Q: What does r²SCAN+rVV10 give for orthorhombic Gd2TeSe2 (#71)?
A: The average Gd Bader charge is 1.83 e, the average Te Bader charge is -1.19 e and the average Se Bader charge is -1.24 e.

Task: estimate the r²SCAN+rVV10 result for C2H10ClFeN6O3S2 (P-1).
Answer: average Fe Bader charge 1.14 e, average C Bader charge 1.12 e, average O Bader charge -0.70 e, average N Bader charge -0.86 e, average H Bader charge 0.51 e and average S Bader charge -0.23 e

Task: estimate the r²SCAN result for Mg16TaAl12 (R3m).
Answer: average Mg Bader charge 1.38 e, average Ta Bader charge -0.57 e and average Al Bader charge -1.79 e

Q: What does r²SCAN give for hexagonal Ba3Pd2Ga4 (#187)?
A: The average Ba Bader charge is 1.24 e, the average Pd Bader charge is -0.88 e and the average Ga Bader charge is -0.49 e.

Task: estimate the r²SCAN+rVV10 result for monoclinic K3LiZr2Te6 (#12).
Answer: average K Bader charge 0.78 e, average Li Bader charge 0.90 e, average Zr Bader charge 1.87 e and average Te Bader charge -1.16 e

Q: What does r²SCAN+rVV10 give for monoclinic Cs2SeS (#14)?
A: The average Cs Bader charge is 0.78 e, the average Se Bader charge is -0.60 e and the average S Bader charge is -0.95 e.

Task: estimate the r²SCAN result for monoclinic Ga6Al5 (#12).
Answer: average Ga Bader charge -0.55 e and average Al Bader charge 0.66 e

Task: estimate the r²SCAN result for monoclinic Sc2(CN2)3 (#12).
Answer: average Sc Bader charge 2.09 e, average C Bader charge 1.81 e and average N Bader charge -1.60 e